Compound & Space group & System & Functional & Remark & Result \\
\hline
tetragonal GaAuS2 & P42/m & - & GGA-PBEsol & doubtful & hole conductivity effective mass (directional harmonic mean) 0.926 m₀ \\
cubic AlCuF4 & P-43m & - & GGA-PBEsol & doubtful & hole conductivity effective mass (directional harmonic mean) 8.651 m₀ \\
triclinic C4H10Se & P1 & (010) plane strained biaxially by +1% & DFT-LDA & - & hole conductivity effective mass (directional harmonic mean) 3.728 m₀ \\
Fr3KBr4 & Cmmm & -1.5% uniaxial strain along [010] & r2SCAN meta-GGA & doubtful & hole conductivity effective mass (directional harmonic mean) 1.320 m₀ \\
hexagonal SrHOCl & P63mc & +2.25% (11-20) biaxial strain, out-of-plane dimension fixed & r2SCAN meta-GGA & doubtful & hole conductivity effective mass (directional harmonic mean) 2.215 m₀ \\
Li2AgF3 & P-3m1 & at 3 GPa & LAK & doubtful: the cell isn't fully relaxed & hole conductivity effective mass (directional harmonic mean) 2.803 m₀; median energy of optical transitions 10.87 eV \\
palmierite-type Ba3Nb2O8 & R-3m & - & rSCAN & - & hole conductivity effective mass (directional harmonic mean) 1.660 m₀ \\
C4H6 & C2/m & -0.75% biaxial strain in the (001) plane & DFT-LDA & doubtful & hole conductivity effective mass (directional harmonic mean) 1.087 m₀ \\